First-principles data

Calculations on SrSnSe2 (P4/mmm) with vdW-DF yield a formation energy per atom of -1.5 eV per atom.
With PBEsol, we obtain for TlCdCrCl6 (P312) a formation energy per atom of -1.1 eV per atom.
With PBEsol, we obtain for AgNaAl2Te4 (I-4) a formation energy per atom of -0.4 eV per atom.
Calculations on Fe5Co3PtNi (P4mm) with WC (remark: doubtful: it includes the strain energy of another functional's geometry) yield a formation energy per atom of 0.0 eV per atom.
Calculations on LaGd3Cd12 (P-6m2) with HSE06 (remark: doubtful: it includes the strain energy of another functional's geometry) yield a formation energy per atom of -0.3 eV per atom.
With r2SCAN, we obtain for InGa4N3Bi2 (R3m) a formation energy per atom of 0.0 eV per atom.
Calculations on Zr3HfSb2As2 (P-6m2) with HSE06 (remark: doubtful: it includes the strain energy of another functional's geometry) yield a formation energy per atom of -1.1 eV per atom.
With r2SCAN, we obtain for Rb2K2AuBr2Cl (P2/m) a formation energy per atom of -1.6 eV per atom.
Calculations on gadolinium disilicate (Gd2Si2O7) (C2/m) with r2SCAN yield a formation energy per atom of -3.5 eV per atom.
Calculations on La2RhCuB2N2 (P-4m2) with PET-OMat-S (machine-learned potential) yield a formation energy per atom of -1.0 eV per atom.
Calculations on Cr3C (Pnma) with r2SCAN yield a formation energy per atom of 0.1 eV per atom.
Calculations on BaSrLi2S2F2 (P4mm) with LDA yield a formation energy per atom of -2.7 eV per atom.
With SevenNet-l3i5 (machine-learned potential), we obtain for Y2Pt3Pd3 (Pmmm) a formation energy per atom of -0.9 eV per atom.
Calculations on CaMgSi2P4 (I-4) with PBEsol yield a formation energy per atom of -0.5 eV per atom.
Calculations on Ti2W3O12 (Pbcn) with r2SCAN+D3(BJ)-ATM yield a formation energy per atom of -2.6 eV per atom.
With LDA, we obtain for IrRu8 (I4/mmm) (remark: doubtful: it includes the strain energy of another functional's geometry) a formation energy per atom of 0.1 eV per atom.
With PBEsol, we obtain for InBNSb (P3m1) a formation energy per atom of 0.3 eV per atom.
With revTPSS, we obtain for PbZn2SnS4 (Pmmm) (remark: doubtful: it includes the strain energy of another functional's geometry) a formation energy per atom of -0.4 eV per atom.
Calculations on K2CaSnSe4 (P2/m) with HSE06 yield a formation energy per atom of -1.2 eV per atom.
Calculations on HfZr2PtSe8 (P2/m) with rev-vdW-DF2 yield a formation energy per atom of -1.1 eV per atom.
Calculations on Cu3Co2PtNi2 (Fmmm) with LDA (remark: doubtful: it includes the strain energy of another functional's geometry) yield a formation energy per atom of 0.1 eV per atom.
Calculations on PbHgZnTe3 (I4mm) with OFR2 (remark: doubtful: it includes the strain energy of another functional's geometry) yield a formation energy per atom of -0.2 eV per atom.
Calculations on Au6InSn (P-6m2) with LAK (remark: doubtful: it includes the strain energy of another functional's geometry) yield a formation energy per atom of 0.0 eV per atom.
With MS-B86bl, we obtain for InAl2N2Sb (P3m1) (remark: doubtful: it includes the strain energy of another functional's geometry) a formation energy per atom of -0.1 eV per atom.
With PBEsol+D3(BJ), we obtain for SnSSe (Pbcm) a formation energy per atom of -0.3 eV per atom.
Calculations on Ca2ZnO3 (Immm) with PBEsol yield a formation energy per atom of -2.4 eV per atom.
With RPA@r2SCAN, we obtain for RuPt2CoGe2 (P-6m2) (remark: doubtful: it includes the strain energy of another functional's geometry) a formation energy per atom of -0.1 eV per atom.
With HSE06, we obtain for AgCuZn4 (C2/m) (remark: doubtful: it includes the strain energy of another functional's geometry) a formation energy per atom of 0.0 eV per atom.
Calculations on W2Co3Ni3 (R32) with r2SCAN yield a formation energy per atom of 0.1 eV per atom.
Calculations on CaRhF6 (R-3) with SevenNet-l3i5 (machine-learned potential) yield a formation energy per atom of -2.5 eV per atom.
With PBEsol, we obtain for ScTaBi (I4/mmm) a formation energy per atom of -0.3 eV per atom.
Calculations on SrCoCuGa2 (P4/mmm) with LDA yield a formation energy per atom of -0.2 eV per atom.